Calculated properties

compound & case & functional & spin-up minus spin-down electron count in the atom's Voronoi cell [electrons] \\
\hline
silicon (Si) & B–vacancy pair (V$_{\mathrm{Si}}$–B$_{\mathrm{Si}}$), charge 0, spin 1/2, about Cs symmetry, nucleus: Si with 4 Si at 2.36 Å, 5.9 Å from the atom with the most spin, mean of 2 alike & DD-PBE0 on HSE06 geometries & 0.017 \\